| Formula | Space group | Case | Theory | Result |
|---|---|---|---|---|
| orthorhombic Sr2WO5 | Pnma | conduction electrons | HSE06 + SOC | thermoelectric power (TEP) at 300 K with doping of 1e+18 per cubic centimetre -676 μV/K; thermoelectric power (TEP) at 300 K with doping of 1e+19 per cubic centimetre -477 μV/K; thermoelectric power (TEP) at 300 K with doping of 1e+20 per cubic centimetre -280 μV/K; thermoelectric power (TEP) at 300 K with doping of 1e+21 per cubic centimetre -84 μV/K |
| K2Al2Sb2O7 | P-3m1 | - | r2SCAN | average phonon frequency of the K atoms 117 cm-1; average phonon frequency of the Al atoms 484 cm-1; average phonon frequency of the Sb atoms 168 cm-1; average phonon frequency of the O atoms 442 cm-1 |
| tetragonal Mg2SnSiP4 | I-4 | conduction electrons | r²SCAN + SOC | maximum S²σ/τ at 300 K 8.7 ×10¹⁰ W/(m K² s); maximum S²σ/τ at 600 K 31 ×10¹⁰ W/(m K² s); maximum S²σ/τ at 900 K 57 ×10¹⁰ W/(m K² s) |
| trigonal AlSiCN | P3m1 | conduction electrons | r²SCAN + SOC | thermoelectric power (TEP) at 300 K with doping of 1e+18 per cubic centimetre -567 μV/K; thermoelectric power (TEP) at 300 K with doping of 1e+19 per cubic centimetre -371 μV/K; thermoelectric power (TEP) at 300 K with doping of 1e+20 per cubic centimetre -188 μV/K; thermoelectric power (TEP) at 300 K with doping of 1e+21 per cubic centimetre -56 μV/K |